First-principles data

- GaCo₄La in P-6m2, No. 187: DFT (r2SCAN) interband ε2 (0.5 eV) 88, interband ε2 (0.75 eV) 62, interband ε2 (1 eV) 45, interband ε2 (1.25 eV) 31, interband ε2 (1.5 eV) 25, interband ε2 (2 eV) 18
- Fe₃Ti₂Ge₂ in R3m, No. 160: DFT (r2SCAN) interband ε2 (0.5 eV) 40, interband ε2 (0.75 eV) 42, interband ε2 (1 eV) 32, interband ε2 (1.25 eV) 27, interband ε2 (1.5 eV) 25, interband ε2 (2 eV) 23
- ThNi2Al3 in P6/mmm: DFT (r2SCAN) interband ε2 (3 eV) 13, interband ε2 (5 eV) 12
- RhMg₂Sc₂ in I4/mmm, No. 139: DFT (r2SCAN) interband ε2 (3 eV) 12, interband ε2 (5 eV) 7.5